First-principles data

At the HSE03+SOC level, the (010) surface of Cs2Li3I5 in C2/m (7.0 Å film) shows a calculated band gap Eg of 4.0 eV.
According to HISS, K2Sn3Te5 (100) in C2/m (13.6 Å thick film) has a calculated band gap Eg of 0.8 eV.
According to HSEsol, ScInS2 (11-20) in P6_3/mmc (5.5 Å thick film) has a calculated band gap Eg of 1.9 eV.
According to DFT-LDA, Ni4In2Sn5Bi in P-42m has a calculated band gap Eg of 0.0 eV.
At the GGA-PBEsol level, Li2TlCl3 (010) in Immm (12.8 Å thick film) shows a calculated band gap Eg of 3.4 eV.
At the HSE level, NaCdPS4 (100) in I-4 (9.6 Å thick film) shows a calculated band gap Eg of 3.7 eV.
At the r²SCANh level, RbPt2S3 in R-3m shows a calculated band gap Eg of 2.1 eV.
According to PBEsol+DMFT, Zr3PdNi3P4 in Pm has a calculated band gap Eg of 0.0 eV.
According to vdW-DF2, CaLa2AgAu5 in Amm2 has a calculated band gap Eg of 0.0 eV.
At the mTASK level, Zr2Sn (100) in Pnma (5.9 Å thick film) shows a calculated band gap Eg of 0.0 eV.
According to HSE, ZrPbO4 (100) in I4_1md (10.4 Å thick film) has a calculated band gap Eg of 1.9 eV.
At the HISS level, HfSnGe2O8 in Imm2 shows a calculated band gap Eg of 4.6 eV.